First-principles data

At the PET-OMat-S (machine-learned potential) level, Ti3Co3Ge2Si (space group P-6) (biaxially strained by +1.5% in the (10-10) plane) shows an E_strain of 4.932 meV per atom and a ⟨σ_∥⟩ (tension positive) of 3.882 GPa.
According to DFT-PBEsol, HfZr2CN2 (space group P-3m1) (on the lattice of HfNb2CN2) has an electronic density of states near the Fermi level (within about 0.2 eV) of 0.268 states/eV per atom, an isotropically averaged Drude plasma energy of 7.380 eV, a ħω_p,ab of 7.564 eV, a Drude plasma energy ħω_p along the c axis of 6.998 eV, a direction-averaged resistivity scaling figure of merit (ρ_0λ) of 8.623 10⁻¹⁶ Ω m² and an in-plane ρ_0 × λ (⊥ c) of 8.235 10⁻¹⁶ Ω m².